Calculated properties

[AMSET without the carriers' screening of phonons (r²SCAN's bands fitted to HSE06's, with spin-orbit coupling)] HgZnTe2 (space group P-4m2): σ (AMSET, n_e = 10¹⁹ cm⁻³, T = 600 K) = 405 S/cm, μ_n from AMSET at 600 K and 10¹⁹ electrons/cm³ = 253 cm2/V·s